DFT results

Zn2ScY2 [Immm]; DFT-r2SCAN; calculated band gap: 0.00 eV